Simulation summary

BaTiMnAs2O (Pmmm) by AM05 (remark: doubtful: it includes the strain energy of another functional's geometry) → E_mix (ref. BaTi2As2O and BaMn2As2O, both P4/mmm) -23.22 meV per atom